DFT results

crystal; symmetry; system; functional; ionization potential [eV]
cubic ZrOS (0 0 1); -; 8.5 Å film; LDA; 5.15
Al2O3; Pnnm; (010) surface, 14.6 Å film; r2SCAN; 7.83